Computed values

1. PbTiF6 [Fm-3m], -1.5% uniaxial strain along [001]: r2SCAN meta-GGA static dielectric constant 12.1
2. TiHf$_{2}$O$_{6}$ [P$\bar{3}$1m, trigonal]: r2SCAN meta-GGA (remark: doubtful: two programs disagree under PBEsol) static dielectric constant 218.2
3. Ti$_{4}$Pt$_{4}$In$_{2}$BiSb [I$\bar{4}$, tetragonal]: r2SCAN meta-GGA (remark: doubtful) static dielectric constant 25.9
4. RbAuO$_{2}$ [Cmcm, orthorhombic]: r2SCAN meta-GGA static dielectric constant 5.8